compound & symmetry & method & result \\
\hline
Ta4Ge2C & Pbam & DFT (r2SCAN) & electric field gradient V$_{zz}$ at Ge -9.05 ×10²¹ V/m²; (V$_{xx}$ − V$_{yy}$)/V$_{zz}$ at the Ge site 0.34; unsigned quadrupole coupling constant (QCC) of Ge 42.9 MHz; maximum germanium nuclear quadrupole resonance (NQR) frequency 7.09 MHz; electric field gradient V$_{zz}$ at C -0.32 ×10²¹ V/m²; (V$_{xx}$ − V$_{yy}$)/V$_{zz}$ at the C site 0.31 \\
rhombohedral gallium titanium nitride Ga$_2$Ti$_5$N$_3$ & R$\bar{3}$m & DFT (r2SCAN) & ρλ along the worst axis 23.3 ×10⁻¹⁶ Ω m² \\